{"formula": "γ-GaSe", "sg": "R3m", "case": "Ti substituting for Se (site 1 of 2), 1 in 14", "xc": "DFT-LDA", "computed occupied-unoccupied gap [eV]": 0.192}